{"compound": "Ru(0001), with a quarter layer of O in hcp hollows (2×2)", "system": "band of the antisymmetric deformation of CH3 bonded to N (mixed with the umbrella of CH3 bonded to N; the higher in wavenumber of 2 such; 15 modes per cell) at the reacting site after the step Ti(NMe2)4 → Ti(NMe2)3* + NMe2*, simulation cell of 1.0 nm²", "method": "GGA-PBEsol", "remark": "such values missed their lab check in r2SCAN+rVV10; the product may have lower forms", "harmonic vibrational frequency (intensity-weighted average) [cm^-1]": 1409}
{"compound": "wurtzite GaN", "space_group": "P63mc", "system": "Mo on Ga's site, charge +2, spin 1/2, about Cs symmetry, nucleus: Ga with 4 N at 1.92 to 2.01 Å, 3.26 Å from the atom with the most spin, mean of 2 alike", "method": "DD-PBE0 on HSE06 geometries", "⁶⁹Ga quadrupole coupling constant [MHz]": 25.3, "spin density integrated over the atom's Voronoi cell [electrons]": 0.011}
{"compound": "Ta", "space_group": "#136", "system": "S at an interstitial site, lowest-energy site, S coordinated by 7 Ta, S from H₂S with H₂ released", "method": "RPBE on rescaled r2SCAN geometries", "remark": "not checked against measurements", "energy of solution ΔE_sol (ZPE not included) [eV]": 0.03, "dissolution energy with r2SCAN zero-point correction [eV]": -0.04}
{"compound": "α-quartz SiO₂(0001), bare surface closed by siloxane (Si–O–Si) bridges, with HF added at 4.9 per nm²", "system": "recoil ejection of Si(OH)2 from the surface, T = 0 K, supercell area 1.44 nm², outward normal recoil of the whole Si(OH)₂ species, with its Si atom 1.32 Å deeper than the topmost atom and 2 Si–O bonds to the surface", "method": "r²SCAN", "mean Si–O anchoring bond length, pre-kick [angstrom]": 1.62, "mean silicon-oxygen bond length within the group before the kick [angstrom]": 1.62, "mean oxygen-hydrogen bond length within the group before the kick [angstrom]": 0.97, "net Bader charge on the group before the kick [e]": 1.65, "q(Si) of the kicked atom (Bader partitioning, before recoil) [e]": 3.22, "average net atomic charge (Bader) per O atom bonded to it before the recoil is applied [e]": -1.62}